| Compound | System | Method | Remark | Initial-state ΔBE(Ga 1s) vs. the Ga mean in the defect-free film [eV] | Defect-induced initial-state shift in the Ga 1s binding energy of the same atom [eV] |
|---|---|---|---|---|---|
| amorphous InGaZnO4 cooled from the melt at 3 K/ps | Ga atom (bonded to 4 O; to 5 O without the defect; 2.44 Å from the defect) at interstitial H (charge -1; as a hydroxyl; nearest metals Ga at 2.4 Å, Ga at 2.4 Å, Zn at 2.5 Å, In at 3.1 Å and In at 3.2 Å) | r²SCAN | not checked against measurements; a learned potential made the glass; metals trap two of the electrons, and in HSE06 such forms are almost never as stable as charge +1; includes a lasting rearrangement of the glass; without the cell's charged background, about 0.2 eV higher per unit of positive charge; with the core hole its sign may differ | 0.38 | 0.15 |